Calculated properties

According to r2SCAN+rVV10, monoclinic Rb3La2DySe6 (C2/m, monoclinic) has a conduction-band effective mass of 0.61 mₑ. At the r2SCAN meta-GGA level, monoclinic Ag6Cl5F (C2/m, monoclinic) shows a conduction-band effective mass of 0.31 mₑ. At the r2SCAN meta-GGA level, rhombohedral RbNF6 (R-3, rhombohedral) shows a conduction-band effective mass of 2.20 mₑ. According to r2SCAN+rVV10, cubic Rb2NaScCl6 (Fm-3m, cubic) has a conduction-band effective mass of 3.90 mₑ. At the r2SCAN+rVV10 level, TlCdPS4 (P21/m) shows a conduction-band effective mass of 0.40 mₑ. At the r2SCAN+rVV10 level, BaBiAlSe4 (P21/m) shows a conduction-band effective mass of 0.77 mₑ. At the r2SCAN+U level, LiWF6 (P-1) shows a conduction-band effective mass of 20.00 mₑ. At the r2SCAN+rVV10 level, Rb3NdBi2Se6 (C2/m) shows a conduction-band effective mass of 0.61 mₑ. At the r2SCAN meta-GGA level, triclinic KMg(SO4)2 (P-1, triclinic) shows a conduction-band effective mass of 2.10 mₑ. At the r2SCAN+rVV10 level, Cs2IrBrCl5 (I4mm) shows a conduction-band effective mass of 15.00 mₑ. According to r2SCAN+U, orthorhombic Fe5O4F8 (Cmmm, orthorhombic) has a conduction-band effective mass of 1.70 mₑ. According to r2SCAN+rVV10, rhombohedral cesium nonachlorodithallate(III) (Cs3Tl2Cl9) (R-3c, rhombohedral) has a conduction-band effective mass of 0.64 mₑ. According to r2SCAN meta-GGA, orthorhombic Na2S2O6·2H2O (Pnma, orthorhombic) has a conduction-band effective mass of 1.90 mₑ. According to r2SCAN+rVV10, monoclinic C8H7ClN2 (C2/c, monoclinic) has a conduction-band effective mass of 5.60 mₑ. At the r2SCAN+rVV10 level, tetragonal Cs3ZnBr5 (I4/mcm, tetragonal) shows a conduction-band effective mass of 0.42 mₑ. At the r2SCAN meta-GGA level, monoclinic Rb3Sr2PtO6 (C2/m, monoclinic) shows a conduction-band effective mass of 24.00 mₑ.